Calculated properties

## amorphous HfAl2O5 with one added K atom, defect charge +1, energetically preferred site of each cell, arithmetic mean over cells
r²SCAN results
remark: this method missed its lab check; a learned potential made the glass
dNN of K: 2.43 Å